Crystal  Space group  System  Functional  Bulk modulus [GPa]
TiMo₂AlC₂ MAX phase  -  -  HSE06  245
Mg2Zn2STe3  R3m  -  PBEsol  45
AlTi₂NbN₄  R3m, No. 160  -  SevenNet-0 (machine-learned potential)  278
Sr₂MgCd₃  Cm, No. 8  -  r2SCAN  33
Na₃NpO₄  Fmmm, No. 69  -  SevenNet-l3i5 (machine-learned potential)  63
Ti₂VAu  Ama2, No. 40  -  PBEsol  172
CaPt₄In₂Sn  R3̄m, No. 166  -  PBEsol  125
Co₂PtNi  Amm2, No. 38  -  EAM (force field)  209
CBr₂OS  P2₁/c, No. 14  -  r2SCAN+D3(BJ)  9
Pd₂B  I4/mcm, No. 140  keeping the Co₂B lattice  r2SCAN  869
Sc₂FeIr₂CoAl₂  P4̄m2, No. 115  -  MACE-MPA-0 (machine-learned potential)  158
MgTaCo₂  Fm3̄m, No. 225  -  r2SCAN  173
HfTiV₂N₄  Pmm2, No. 25  -  GFN1-xTB (tight binding)  214
FeCo5Zn2  I4/mmm  -  MACE-MPA-0 (machine-learned potential)  175
UMo₆S₈  R3̄, No. 148  -  PET-OMat-S (machine-learned potential)  89
TlCuSe  P4/nmm, No. 129  -  LDA  42
Rb2ScSbTe4  P2/m  -  r2SCAN  30
NbCoSi  R3̄m, No. 166  -  HSE06  194
Ba₂SbVN₄  P4mm, No. 99  -  PET-MAD-S 1.6 (machine-learned potential)  104
YPd₂Bi  Pm3̄m, No. 221  -  SevenNet-0 (machine-learned potential)  88
MgZr₃Ir₂NiGa₂  Amm2, No. 38  -  r2SCAN  149
Cs₃RbK₂Sb₂  P3m1, No. 156  -  PET-MAD-S 1.6 (machine-learned potential)  10
Pd₂PtNi₃  R3̄m, No. 166  -  MACE-MPA-0 (machine-learned potential)  187
SrSiF  R3̄m, No. 166  -  PBEsol  64